Relaxed structures from a DFT study of these cases:
- tricarbonyl(cycloheptatriene)molybdenum adsorbed on a full inhibitor layer of pyridine (bound by pyridine → C5H4N* + ½ H2; 4.5 per nm²) on bare TiN(100)
- the reaction Mo(cht)(CO)3 → C10H7MoO3* + H* (by C-H scission, on the surface's metal atoms; Mo(cht)(CO)3 = tricarbonyl(cycloheptatriene)molybdenum) at a full inhibitor layer of pyridine (bound by pyridine → C5H4N* + ½ H2; 4.5 per nm²) on bare TiN(100)
- the reaction [C5H4N]* + Mo(cht)(CO)3 → [C5H4N]Mo(cht)(CO)2* + CO (Mo(cht)(CO)3 = tricarbonyl(cycloheptatriene)molybdenum) at a full inhibitor layer of pyridine (bound by pyridine → C5H4N* + ½ H2; 4.5 per nm²) on bare TiN(100)
- the reaction Mo(cht)(CO)3 → Mo(cht)(CO)2* + CO* (Mo(cht)(CO)3 = tricarbonyl(cycloheptatriene)molybdenum) at a full inhibitor layer of pyridine (bound by pyridine → C5H4N* + ½ H2; 4.5 per nm²) on bare TiN(100)
- tricarbonyl(cycloheptatriene)molybdenum adsorbed on a full inhibitor layer of pyridine (bound by pyridine → C5H4N* + ½ H2; 4.5 per nm²), less one molecule per cell, on bare TiN(100)
- the reaction Mo(cht)(CO)3 → Mo(cht)(CO)2* + CO* (and then CO leaves to the gas; Mo(cht)(CO)3 = tricarbonyl(cycloheptatriene)molybdenum) at a full inhibitor layer of pyridine (bound by pyridine → C5H4N* + ½ H2; 4.5 per nm²), less one molecule per cell, on bare TiN(100)
- the reaction Mo(cht)(CO)3 → C10H7MoO3* + H* (by C-H scission, on the surface's metal atoms; Mo(cht)(CO)3 = tricarbonyl(cycloheptatriene)molybdenum) at a full inhibitor layer of pyridine (bound by pyridine → C5H4N* + ½ H2; 4.5 per nm²), less one molecule per cell, on bare TiN(100)
- the reaction [C5H4N]* + Mo(cht)(CO)3 → [C5H4N]Mo(cht)(CO)2* + CO (Mo(cht)(CO)3 = tricarbonyl(cycloheptatriene)molybdenum) at a full inhibitor layer of pyridine (bound by pyridine → C5H4N* + ½ H2; 4.5 per nm²), less one molecule per cell, on bare TiN(100)

They can include metastable forms and reference structures, such as a clean host or a free molecule. Learned potentials proposed many of the starting structures, and made any amorphous part.

A slab (C50H40MoN88O3Ti80), relaxed in r2SCAN+rVV10 with the first 80 atoms held:
262
Lattice="13.3585 0 0 0 13.3585 0 0 0 30" pbc="T T F"
N 0 0 6
N 6.679 0 6
Ti 4.676 0.668 6
Ti 11.355 0.668 6
N 2.672 1.336 6
N 9.351 1.336 6
Ti 0.668 2.004 6
Ti 7.347 2.004 6
N 5.343 2.672 6
N 12.023 2.672 6
Ti 3.34 3.34 6
Ti 10.019 3.34 6
N 1.336 4.008 6
N 8.015 4.008 6
Ti 6.011 4.676 6
Ti 12.691 4.676 6
N 4.008 5.343 6
N 10.687 5.343 6
Ti 2.004 6.011 6
Ti 8.683 6.011 6
N 0 6.679 6
N 6.679 6.679 6
Ti 4.676 7.347 6
Ti 11.355 7.347 6
N 2.672 8.015 6
N 9.351 8.015 6
Ti 0.668 8.683 6
Ti 7.347 8.683 6
N 5.343 9.351 6
N 12.023 9.351 6
Ti 3.34 10.019 6
Ti 10.019 10.019 6
N 1.336 10.687 6
N 8.015 10.687 6
Ti 6.011 11.355 6
Ti 12.691 11.355 6
N 4.008 12.023 6
N 10.687 12.023 6
Ti 2.004 12.691 6
Ti 8.683 12.691 6
Ti 0 0 8.112
Ti 6.679 0 8.112
N 4.676 0.668 8.112
N 11.355 0.668 8.112
Ti 2.672 1.336 8.112
Ti 9.351 1.336 8.112
N 0.668 2.004 8.112
N 7.347 2.004 8.112
Ti 5.343 2.672 8.112
Ti 12.023 2.672 8.112
N 3.34 3.34 8.112
N 10.019 3.34 8.112
Ti 1.336 4.008 8.112
Ti 8.015 4.008 8.112
N 6.011 4.676 8.112
N 12.691 4.676 8.112
Ti 4.008 5.343 8.112
Ti 10.687 5.343 8.112
N 2.004 6.011 8.112
N 8.683 6.011 8.112
Ti 0 6.679 8.112
Ti 6.679 6.679 8.112
N 4.676 7.347 8.112
N 11.355 7.347 8.112
Ti 2.672 8.015 8.112
Ti 9.351 8.015 8.112
N 0.668 8.683 8.112
N 7.347 8.683 8.112
Ti 5.343 9.351 8.112
Ti 12.023 9.351 8.112
N 3.34 10.019 8.112
N 10.019 10.019 8.112
Ti 1.336 10.687 8.112
Ti 8.015 10.687 8.112
N 6.011 11.355 8.112
N 12.691 11.355 8.112
Ti 4.008 12.023 8.112
Ti 10.687 12.023 8.112
N 2.004 12.691 8.112
N 8.683 12.691 8.112
Ti 4.675 0.655 10.239
Ti 11.372 0.675 10.22
N 9.349 1.337 10.247
Ti 7.327 2.002 10.226
N 5.336 2.666 10.247
N 12.028 2.681 10.244
Ti 10.023 3.353 10.229
N 8.023 4.014 10.24
Ti 6.03 4.667 10.222
Ti 12.713 4.67 10.227
N 4.002 5.328 10.249
N 10.689 5.359 10.249
Ti 1.976 6.006 10.225
Ti 8.66 6.04 10.224
N 6.673 6.676 10.243
N 13.356 6.684 10.242
Ti 4.682 7.339 10.23
Ti 11.367 7.374 10.246
N 2.675 8.007 10.247
Ti 0.674 8.68 10.23
Ti 7.361 8.683 10.24
Ti 3.317 10.021 10.231
Ti 10.01 10.037 10.241
N 1.332 10.687 10.241
Ti 12.688 11.348 10.235
N 4.007 12.016 10.249
N 10.683 12.033 10.242
Ti 8.671 12.671 10.236
N 6.681 0.001 10.257
N 2.671 1.321 10.266
Ti 0.667 1.994 10.252
Ti 3.328 3.3 10.253
N 1.34 3.993 10.256
N 9.358 8.028 10.253
N 5.341 9.354 10.256
N 12.02 9.357 10.258
N 8.011 10.684 10.264
Ti 6.025 11.372 10.25
Ti 1.995 12.698 10.25
N 13.357 13.356 10.259
N 4.687 0.662 12.235
Ti 9.357 1.355 12.232
Ti 3.998 5.326 12.234
Ti 10.694 5.367 12.234
N 0.672 8.678 12.219
Ti 5.334 9.339 12.245
N 12.676 11.375 12.229
N 11.337 0.731 12.256
N 0.683 1.957 12.317
N 7.39 2.042 12.263
Ti 8.033 4.028 12.342
N 5.982 4.642 12.275
N 12.685 4.727 12.268
N 2.023 5.959 12.27
N 8.717 6.042 12.276
N 7.303 8.65 12.277
N 10.047 10.043 12.324
N 1.965 12.656 12.314
Ti 6.695 0.023 12.44
Ti 5.34 2.668 12.363
Ti 12.005 2.704 12.406
N 3.337 3.324 12.448
N 10.024 3.361 12.412
Ti 1.341 3.972 12.38
Ti 0.015 6.695 12.424
Ti 6.655 6.655 12.411
N 4.67 7.327 12.406
N 11.36 7.355 12.433
Ti 2.686 7.994 12.356
Ti 9.347 8.029 12.369
Ti 12.024 9.372 12.389
N 3.339 10.007 12.411
Ti 1.345 10.671 12.416
Ti 7.997 10.677 12.447
N 6.013 11.347 12.426
Ti 4.013 11.999 12.358
Ti 10.661 12.038 12.403
N 8.678 12.705 12.411
Ti 13.323 13.351 12.396
Ti 2.684 1.291 12.469
N 5.757 2.087 14.42
C 12.693 3.185 14.441
N 0.618 3.673 14.447
N 7.777 4.731 14.404
C 0.827 7.064 14.448
N 2.096 7.579 14.398
N 8.938 8.626 14.439
N 12.692 9.794 14.417
C 0.592 10.322 14.432
N 3.776 12.604 14.403
C 11.263 12.581 14.422
C 3.144 0.457 14.513
C 6.479 0.92 14.466
C 6.998 5.863 14.454
C 8.244 9.812 14.483
N 12.524 13.111 14.467
H 4.745 11 15.267
H 8.918 3.312 15.367
H 4.895 3.69 15.399
H 9.769 7.013 15.426
H 3.804 8.218 15.367
H 10.99 9.282 15.443
C 5.489 2.789 15.524
C 8.304 4.196 15.507
H 2.25 4.354 15.514
C 2.805 7.813 15.508
C 11.998 9.648 15.548
C 4.234 11.938 15.469
C 13.039 0.171 15.626
H 0.688 0.562 15.588
C 1.236 3.973 15.591
C 9.232 7.95 15.555
H 9.516 12.131 15.563
C 10.512 12.555 15.598
C 7.013 0.554 15.705
H 11.014 2.709 15.681
C 12.028 3.093 15.664
C 6.645 6.338 15.72
C 0.275 6.848 15.712
C 7.791 10.237 15.737
C 1.153 10.625 15.672
H 2.154 11.027 15.709
C 2.974 0.952 15.81
H 12.623 6.455 15.784
H 5.999 7.206 15.801
H 7.175 11.127 15.794
H 7.639 13.032 15.763
H 2.499 1.917 15.948
C 12.337 0.127 16.82
C 5.95 2.411 16.773
C 0.624 3.836 16.829
C 8.059 4.712 16.77
C 2.294 7.583 16.771
C 8.887 8.405 16.817
C 12.513 9.958 16.791
C 4.066 12.399 16.761
C 11.036 13.01 16.802
C 3.41 0.254 16.928
C 6.757 1.287 16.857
C 12.662 3.416 16.86
C 7.171 5.773 16.877
C 0.995 7.105 16.871
C 8.126 9.561 16.906
C 0.452 10.443 16.854
O 3.704 4.635 17.55
H 5.699 3.011 17.637
H 8.521 4.253 17.635
H 2.892 7.798 17.646
H 4.441 11.82 17.596
H 12.81 0.483 17.727
H 1.17 4.095 17.726
H 9.173 7.834 17.691
H 11.9 9.826 17.674
H 10.444 12.976 17.712
H 7.174 0.975 17.811
H 12.136 3.321 17.805
H 6.905 6.178 17.848
H 0.552 6.938 17.848
H 0.91 10.687 17.808
H 3.261 0.667 17.921
H 7.783 9.922 17.869
C 4 5.18 18.528
O 5.351 8.552 18.579
C 5.089 7.601 19.191
H 6.977 4.162 19.382
H 5.521 2.516 20.237
Mo 4.548 6.023 20.216
C 6.445 4.425 20.289
C 2.801 6.914 20.3
O 1.783 7.467 20.322
H 7.583 6.202 20.408
C 5.64 3.334 20.948
C 6.792 5.626 20.881
H 3.429 3.183 21.119
C 4.272 3.823 21.35
H 6.178 2.922 21.813
C 6.13 6.291 21.958
C 4.033 4.866 22.226
H 6.569 7.228 22.28
H 3.028 4.952 22.627
C 4.902 5.95 22.561
H 4.518 6.659 23.284

A slab (C50H40MoN88O3Ti80), relaxed in r2SCAN+rVV10 with the first 80 atoms held:
262
Lattice="13.3585 0 0 0 13.3585 0 0 0 30" pbc="T T F"
N 0 0 6
N 6.679 0 6
Ti 4.676 0.668 6
Ti 11.355 0.668 6
N 2.672 1.336 6
N 9.351 1.336 6
Ti 0.668 2.004 6
Ti 7.347 2.004 6
N 5.343 2.672 6
N 12.023 2.672 6
Ti 3.34 3.34 6
Ti 10.019 3.34 6
N 1.336 4.008 6
N 8.015 4.008 6
Ti 6.011 4.676 6
Ti 12.691 4.676 6
N 4.008 5.343 6
N 10.687 5.343 6
Ti 2.004 6.011 6
Ti 8.683 6.011 6
N 0 6.679 6
N 6.679 6.679 6
Ti 4.676 7.347 6
Ti 11.355 7.347 6
N 2.672 8.015 6
N 9.351 8.015 6
Ti 0.668 8.683 6
Ti 7.347 8.683 6
N 5.343 9.351 6
N 12.023 9.351 6
Ti 3.34 10.019 6
Ti 10.019 10.019 6
N 1.336 10.687 6
N 8.015 10.687 6
Ti 6.011 11.355 6
Ti 12.691 11.355 6
N 4.008 12.023 6
N 10.687 12.023 6
Ti 2.004 12.691 6
Ti 8.683 12.691 6
Ti 0 0 8.112
Ti 6.679 0 8.112
N 4.676 0.668 8.112
N 11.355 0.668 8.112
Ti 2.672 1.336 8.112
Ti 9.351 1.336 8.112
N 0.668 2.004 8.112
N 7.347 2.004 8.112
Ti 5.343 2.672 8.112
Ti 12.023 2.672 8.112
N 3.34 3.34 8.112
N 10.019 3.34 8.112
Ti 1.336 4.008 8.112
Ti 8.015 4.008 8.112
N 6.011 4.676 8.112
N 12.691 4.676 8.112
Ti 4.008 5.343 8.112
Ti 10.687 5.343 8.112
N 2.004 6.011 8.112
N 8.683 6.011 8.112
Ti 0 6.679 8.112
Ti 6.679 6.679 8.112
N 4.676 7.347 8.112
N 11.355 7.347 8.112
Ti 2.672 8.015 8.112
Ti 9.351 8.015 8.112
N 0.668 8.683 8.112
N 7.347 8.683 8.112
Ti 5.343 9.351 8.112
Ti 12.023 9.351 8.112
N 3.34 10.019 8.112
N 10.019 10.019 8.112
Ti 1.336 10.687 8.112
Ti 8.015 10.687 8.112
N 6.011 11.355 8.112
N 12.691 11.355 8.112
Ti 4.008 12.023 8.112
Ti 10.687 12.023 8.112
N 2.004 12.691 8.112
N 8.683 12.691 8.112
Ti 4.675 0.655 10.238
Ti 11.372 0.675 10.22
N 9.349 1.337 10.247
Ti 7.328 2.002 10.225
N 5.336 2.665 10.246
N 12.028 2.681 10.245
Ti 10.023 3.353 10.23
N 8.023 4.014 10.24
Ti 6.031 4.667 10.222
Ti 12.713 4.671 10.227
N 4.002 5.328 10.249
N 10.69 5.359 10.25
Ti 1.976 6.006 10.225
Ti 8.66 6.04 10.225
N 6.673 6.676 10.243
N 13.356 6.684 10.243
Ti 4.682 7.339 10.23
Ti 11.367 7.373 10.247
N 2.675 8.007 10.246
Ti 0.674 8.68 10.23
Ti 7.361 8.683 10.24
Ti 3.317 10.021 10.231
Ti 10.01 10.037 10.241
N 1.331 10.687 10.241
Ti 12.688 11.348 10.235
Ti 6.025 11.372 10.249
N 4.006 12.016 10.249
N 10.683 12.033 10.243
Ti 1.995 12.698 10.25
Ti 8.671 12.671 10.235
N 6.681 0.001 10.256
N 2.671 1.322 10.266
Ti 0.667 1.994 10.252
Ti 3.328 3.3 10.252
N 1.34 3.993 10.256
N 9.358 8.028 10.255
N 5.341 9.354 10.256
N 12.02 9.357 10.258
N 8.011 10.683 10.263
N 13.356 13.356 10.259
N 4.686 0.662 12.234
Ti 9.356 1.355 12.233
Ti 3.999 5.325 12.234
Ti 10.695 5.368 12.235
N 0.672 8.678 12.219
Ti 5.334 9.339 12.245
N 12.675 11.375 12.229
N 11.337 0.731 12.256
N 0.682 1.957 12.317
N 7.39 2.042 12.261
Ti 8.033 4.028 12.342
N 5.982 4.641 12.276
N 12.685 4.728 12.268
N 2.024 5.959 12.271
N 8.716 6.043 12.278
N 7.303 8.649 12.276
N 10.046 10.043 12.324
N 1.965 12.656 12.314
Ti 6.696 0.02 12.437
Ti 5.34 2.667 12.361
Ti 12.005 2.705 12.408
N 3.337 3.324 12.446
N 10.024 3.361 12.413
Ti 1.341 3.973 12.379
Ti 0.017 6.696 12.427
Ti 6.655 6.654 12.413
N 4.671 7.327 12.406
N 11.36 7.356 12.434
Ti 2.686 7.995 12.355
Ti 9.346 8.03 12.371
Ti 12.024 9.371 12.389
N 3.339 10.007 12.41
Ti 1.344 10.672 12.417
Ti 7.996 10.678 12.444
N 6.012 11.347 12.425
Ti 4.013 11.999 12.357
Ti 10.662 12.038 12.403
N 8.678 12.705 12.41
Ti 13.323 13.352 12.396
Ti 2.683 1.291 12.468
N 5.758 2.082 14.413
C 12.695 3.188 14.444
N 0.62 3.676 14.441
N 7.779 4.728 14.405
N 2.101 7.586 14.397
N 8.928 8.633 14.445
N 12.69 9.789 14.416
C 0.587 10.326 14.434
N 3.774 12.605 14.403
C 11.263 12.579 14.423
C 3.143 0.458 14.512
C 6.482 0.917 14.463
C 6.997 5.859 14.459
C 0.833 7.07 14.452
C 8.233 9.819 14.479
N 12.522 13.114 14.468
H 4.741 10.999 15.266
H 8.926 3.312 15.365
H 4.896 3.688 15.382
H 9.753 7.027 15.448
H 3.812 8.23 15.356
H 10.993 9.258 15.439
C 5.489 2.789 15.512
C 8.309 4.194 15.507
H 2.26 4.361 15.492
C 2.814 7.825 15.503
C 11.996 9.635 15.546
C 4.231 11.938 15.469
C 13.035 0.176 15.626
H 0.683 0.572 15.588
C 1.248 3.98 15.58
C 9.211 7.963 15.567
H 9.52 12.117 15.565
C 10.513 12.546 15.6
C 7.018 0.558 15.703
H 11.026 2.717 15.7
C 12.041 3.1 15.673
C 6.642 6.327 15.726
C 0.287 6.856 15.718
C 7.762 10.246 15.725
C 1.142 10.636 15.674
H 2.139 11.047 15.713
C 2.973 0.954 15.81
H 12.636 6.462 15.795
H 5.99 7.192 15.808
H 7.145 11.136 15.772
H 7.648 13.04 15.766
H 2.499 1.919 15.946
C 12.334 0.129 16.82
C 5.95 2.417 16.763
C 0.645 3.847 16.822
C 8.061 4.705 16.771
C 2.308 7.599 16.77
C 8.848 8.419 16.823
C 12.506 9.95 16.79
C 4.065 12.4 16.761
C 11.035 13.005 16.803
C 3.41 0.256 16.928
C 6.758 1.295 16.853
C 12.683 3.426 16.864
C 7.169 5.762 16.882
C 1.01 7.118 16.875
C 8.08 9.572 16.9
C 0.44 10.448 16.854
O 3.77 4.732 17.365
H 5.698 3.022 17.623
H 8.525 4.245 17.636
H 2.911 7.814 17.642
H 4.44 11.823 17.597
H 12.804 0.489 17.727
H 1.197 4.111 17.715
H 9.121 7.851 17.703
H 11.893 9.811 17.672
H 10.444 12.967 17.713
H 7.177 0.989 17.808
H 12.164 3.334 17.813
H 0.893 10.7 17.809
H 3.262 0.669 17.921
H 6.901 6.161 17.855
H 0.571 6.952 17.853
H 7.721 9.932 17.859
C 4.01 5.159 18.414
O 5.415 8.465 18.923
H 6.946 4.024 19.377
C 5.09 7.465 19.414
H 5.436 2.29 19.927
Mo 4.448 5.797 20.219
C 6.341 4.182 20.262
C 2.713 6.709 20.279
O 1.707 7.283 20.294
H 3.268 2.885 20.664
C 5.486 3.03 20.726
H 7.455 5.927 20.684
C 6.63 5.304 21.017
C 4.085 3.483 21.05
H 5.943 2.529 21.591
C 3.765 4.414 22.022
C 5.88 5.837 22.111
H 2.729 4.461 22.34
C 4.604 5.439 22.559
H 6.291 6.722 22.583
H 4.162 6.057 23.331

A slab (C50H40MoN88O3Ti80), relaxed in r2SCAN+rVV10 with the first 80 atoms held:
262
Lattice="13.3585 0 0 0 13.3585 0 0 0 30" pbc="T T F"
N 0 0 6
N 6.679 0 6
Ti 4.676 0.668 6
Ti 11.355 0.668 6
N 2.672 1.336 6
N 9.351 1.336 6
Ti 0.668 2.004 6
Ti 7.347 2.004 6
N 5.343 2.672 6
N 12.023 2.672 6
Ti 3.34 3.34 6
Ti 10.019 3.34 6
N 1.336 4.008 6
N 8.015 4.008 6
Ti 6.011 4.676 6
Ti 12.691 4.676 6
N 4.008 5.343 6
N 10.687 5.343 6
Ti 2.004 6.011 6
Ti 8.683 6.011 6
N 0 6.679 6
N 6.679 6.679 6
Ti 4.676 7.347 6
Ti 11.355 7.347 6
N 2.672 8.015 6
N 9.351 8.015 6
Ti 0.668 8.683 6
Ti 7.347 8.683 6
N 5.343 9.351 6
N 12.023 9.351 6
Ti 3.34 10.019 6
Ti 10.019 10.019 6
N 1.336 10.687 6
N 8.015 10.687 6
Ti 6.011 11.355 6
Ti 12.691 11.355 6
N 4.008 12.023 6
N 10.687 12.023 6
Ti 2.004 12.691 6
Ti 8.683 12.691 6
Ti 0 0 8.112
Ti 6.679 0 8.112
N 4.676 0.668 8.112
N 11.355 0.668 8.112
Ti 2.672 1.336 8.112
Ti 9.351 1.336 8.112
N 0.668 2.004 8.112
N 7.347 2.004 8.112
Ti 5.343 2.672 8.112
Ti 12.023 2.672 8.112
N 3.34 3.34 8.112
N 10.019 3.34 8.112
Ti 1.336 4.008 8.112
Ti 8.015 4.008 8.112
N 6.011 4.676 8.112
N 12.691 4.676 8.112
Ti 4.008 5.343 8.112
Ti 10.687 5.343 8.112
N 2.004 6.011 8.112
N 8.683 6.011 8.112
Ti 0 6.679 8.112
Ti 6.679 6.679 8.112
N 4.676 7.347 8.112
N 11.355 7.347 8.112
Ti 2.672 8.015 8.112
Ti 9.351 8.015 8.112
N 0.668 8.683 8.112
N 7.347 8.683 8.112
Ti 5.343 9.351 8.112
Ti 12.023 9.351 8.112
N 3.34 10.019 8.112
N 10.019 10.019 8.112
Ti 1.336 10.687 8.112
Ti 8.015 10.687 8.112
N 6.011 11.355 8.112
N 12.691 11.355 8.112
Ti 4.008 12.023 8.112
Ti 10.687 12.023 8.112
N 2.004 12.691 8.112
N 8.683 12.691 8.112
N 6.68 0.005 10.243
Ti 11.359 0.649 10.207
Ti 4.665 0.658 10.238
N 9.347 1.345 10.24
Ti 7.327 2.003 10.229
N 12.025 2.683 10.246
Ti 3.335 3.303 10.249
Ti 10.009 3.398 10.228
N 1.338 4.003 10.249
Ti 6.041 4.666 10.216
N 4.006 5.332 10.228
Ti 1.972 6.008 10.226
N 6.687 6.675 10.222
Ti 4.68 7.348 10.207
N 2.672 8.015 10.218
Ti 0.659 8.67 10.233
Ti 7.372 8.681 10.221
N 5.342 9.361 10.239
Ti 3.31 10.035 10.221
Ti 10.021 10.03 10.248
N 1.326 10.685 10.245
N 8.016 10.68 10.25
Ti 6.027 11.377 10.235
Ti 12.692 11.354 10.236
N 4.003 12.021 10.244
N 10.683 12.024 10.239
Ti 1.986 12.701 10.248
Ti 8.672 12.663 10.225
N 13.354 0.006 10.256
N 2.669 1.324 10.268
Ti 0.688 2.002 10.254
N 5.337 2.664 10.253
N 8.018 4.019 10.26
Ti 12.699 4.71 10.269
N 10.698 5.353 10.276
Ti 8.704 6.024 10.264
N 13.356 6.684 10.285
Ti 11.36 7.327 10.284
N 9.366 8.02 10.275
N 12.017 9.344 10.264
N 4.686 0.658 12.235
N 11.324 0.723 12.24
Ti 9.346 1.356 12.212
Ti 12.027 2.678 12.231
Ti 4.021 5.334 12.199
N 0.675 8.68 12.232
Ti 5.339 9.358 12.217
N 12.672 11.373 12.235
N 7.384 2.047 12.266
N 10.008 3.329 12.319
N 5.974 4.645 12.25
N 2.04 5.992 12.278
N 8.707 6.026 12.332
Ti 2.709 8.02 12.3
N 7.302 8.66 12.254
N 10.044 10.035 12.338
N 1.956 12.659 12.305
Ti 6.708 0.001 12.405
Ti 13.315 0.011 12.387
N 0.659 1.995 12.42
Ti 5.339 2.638 12.381
N 3.363 3.324 12.39
Ti 1.366 3.998 12.356
Ti 7.981 4.057 12.394
N 12.723 4.684 12.386
Ti 6.642 6.706 12.351
N 4.675 7.349 12.358
Ti 9.339 8.017 12.4
Ti 12.014 9.358 12.386
N 3.339 10.022 12.384
Ti 1.317 10.687 12.427
Ti 8.002 10.683 12.417
N 6.01 11.351 12.406
Ti 4.013 12.004 12.352
Ti 10.669 12.038 12.406
N 8.681 12.701 12.395
Ti 2.664 1.292 12.46
Ti 10.711 5.276 12.546
Ti 0.072 6.718 12.513
N 11.372 7.35 12.465
C 6.568 0.822 14.42
C 6.759 6.022 14.38
N 2.304 7.798 14.353
N 12.652 9.718 14.413
N 3.743 12.592 14.397
C 11.292 12.559 14.435
N 12.498 13.205 14.441
C 3.094 0.436 14.501
N 5.756 1.929 14.456
N 7.418 4.827 14.495
N 8.799 8.659 14.466
C 8.15 9.867 14.455
C 0.5 10.357 14.452
H 10.32 2.601 14.591
N 1.575 4.124 14.569
H 3.392 5.131 14.582
C 1.079 7.26 14.645
C 10.801 4.657 14.692
H 13.103 3.197 14.834
H 4.083 8.673 14.892
H 11.395 6.685 15.073
C 2.64 4.646 15.197
C 10.548 3.441 15.259
C 0.619 3.589 15.339
C 3.17 8.23 15.276
H 4.707 10.995 15.275
H 5.704 7.56 15.419
H 11.001 8.982 15.393
H 0.6 0.831 15.492
H 12.517 5.459 15.476
C 6.207 6.607 15.516
H 9.364 6.977 15.514
C 11.953 9.475 15.526
C 4.169 11.918 15.472
C 7.182 0.427 15.61
C 12.994 0.354 15.574
C 5.413 2.467 15.625
H 4.749 3.32 15.581
C 11.45 5.699 15.552
C 8.924 7.962 15.601
C 10.614 12.424 15.65
H 7.928 13.005 15.572
H 8.058 3.313 15.725
C 7.549 4.265 15.693
C 7.603 10.32 15.661
C 0.966 10.765 15.701
H 7.024 11.236 15.658
H 9.684 11.866 15.663
C 2.862 0.9 15.799
H 1.903 11.297 15.764
H 2.389 1.863 15.93
C 0.789 7.228 16.021
H 13.191 6.886 16.373
C 10.324 3.052 16.639
C 2.82 4.61 16.568
C 2.922 8.147 16.627
C 0.719 3.513 16.714
C 12.344 0.253 16.791
C 6.83 0.992 16.832
C 5.874 1.994 16.844
H 10.18 1.985 16.778
C 6.34 6.02 16.769
C 8.498 8.439 16.829
C 12.392 9.855 16.779
C 3.933 12.349 16.764
C 11.126 12.947 16.828
C 3.244 0.186 16.926
C 7.035 4.831 16.857
C 7.806 9.641 16.857
C 0.246 10.525 16.863
H 3.712 5.051 16.995
C 11.027 5.926 17.005
C 1.684 7.643 16.997
H 13.308 2.95 17.252
H 11.178 6.96 17.312
H 3.65 8.497 17.349
C 1.848 4.009 17.354
H 4.279 11.764 17.607
H 12.795 0.663 17.686
C 9.824 3.852 17.66
C 10.049 5.264 17.741
H 5.922 6.49 17.654
H 8.654 7.845 17.72
H 11.784 9.65 17.651
H 7.28 0.641 17.756
H 5.525 2.447 17.763
H 7.164 4.32 17.8
H 7.415 10.033 17.791
H 0.625 10.864 17.822
H 10.593 12.828 17.767
H 3.033 0.571 17.919
H 1.404 7.583 18.042
H 9.228 3.384 18.435
H 1.955 3.931 18.428
Mo 11.957 4.241 18.542
H 9.532 5.803 18.527
C 13.245 5.473 19.327
C 12.747 2.695 19.475
O 0.595 6.231 19.85
O 13.18 1.797 20.069
C 11.043 4.486 20.207
O 10.507 4.627 21.225
